First-principles data

* CoGe2IrY (I-4m2, tetragonal): PBEsol atomic volume 16 A^3/atom